First-principles data

V4MnNi10 (space group Immm) | r²SCAN | ΔHf -0.20 eV per atom
Ni2Pt3 (space group Cmmm), double counting: fixed, bands: pbesol, kelvin: 600 | PBEsol+DMFT at 600 K with a fixed double counting, paramagnetic | paramagnetic DMFT band gap 0.0 eV | m*/m_band (DMFT) 1.60 | DMFT electronic specific heat coefficient per formula unit 33.9 mJ/(mol K²) | largest long-time local moment (z component, paramagnetic DMFT) 0.38 Bohr magnetons | largest instantaneous local magnetic moment along one axis from DMFT 1.07 Bohr magnetons
La2AlWN5 (space group P-1) | r²SCAN | ΔHf -1.40 eV per atom
VSbO4Se (space group P21) | r2SCAN+U+rVV10 | ΔHf -1.75 eV per atom
SrMnWO6 (space group Pmmm) | r2SCAN+U | largest atom-resolved magnetic moment 2.48 Bohr magnetons | magnetization 0.00 T | energy of the lowest non-ferromagnetic order relative to the ferromagnetic state -78 meV per magnetic atom
V3BO (space group Cmcm) | GGA-PBEsol | ρ_calc 6.14 g cm⁻³ | decomposition energy (negative if stable) 72 meV per atom | N(EF) 0.62 per eV per atom
KMgP (space group P4/nmm) | r2SCAN+rVV10 | magnetization M 0.00 μB/atom
Ag2Mn4GeTe3 (space group P-4m2) | r2SCAN+rVV10 | ρ_calc 5.99 g cm⁻³ | decomposition energy (negative if stable) 202 meV per atom | E_coh per atom 3.35 eV per atom | N(EF) 0.36 per eV per atom